Computed values

Formula; Symmetry; System; Theory; Remark; Result
MgI2; R-3m; sheet, 3 layers; optB86b-vdW; -; electron affinity 2.94 eV
HfSnTaSe₆; No. 146; -; DFT (LDA); doubtful: it includes the strain energy of another functional's geometry; formation energy -0.77 eV per atom
YTaN₂O(100) surface; No. 62; 8.5 Å slab; r2SCAN+D3(BJ)-ATM; -; surface energy 1.97 J/m²
Sc₄InAlN₆; No. 10; Pb atom occupying an Al lattice site (Pb_Al), 1 out of 4; DFT-r2SCAN; -; "lattice constant a 5.526 Å; lattice constant b 3.189 Å; lattice constant c 7.736 Å; mean distance from the doped site to its 6 nearest neighbours 2.321 Å; change in volume per atom 2.358 %"
Y4Rh3Au; P4/mmm; neutral Y-on-Rh antisite (site 2 of 2), 32-atom cell, from the pure elements; DFT-PBEsol; doubtful; formation energy 3.11 eV
HZO(110) surface; No. 141; 3.6 Å slab; HSE12s; -; theoretical band gap 5.28 eV
iron carbodiimide(112̄0) surface; No. 194; 4.6 Å slab; DFT-r2SCAN; not the ground state; net magnetic moment 1.00 μB per atom
iodine; No. 5; neutral lattice vacancy (V_I) (site 1 of 4), supercell size: 24 atoms, reference: pure elements; PBE0; doubtful: it includes the strain energy of another functional's geometry; formation energy 1.25 eV
Ti₄Nb₃(110) surface; No. 139; 9.2 Å slab; HISS; doubtful: it includes the strain energy of another functional's geometry; surface energy 2.09 J/m²
NbCoP; No. 157; neutral Co monovacancy (V_Co), simulation box of 27 atoms; r2SCAN+rVV10; -; density of states within about 0.4 eV of the Fermi level 0.733 states/eV per atom
Ta₂NbVO₁₀; No. 115; -; DFT-PBEsol; doubtful; hole mass (harmonic mean over directions) 1.618 m_e
Ca₃FeN₃(001) surface; No. 63; 12.4 Å slab; MS1; -; theoretical band gap 0.24 eV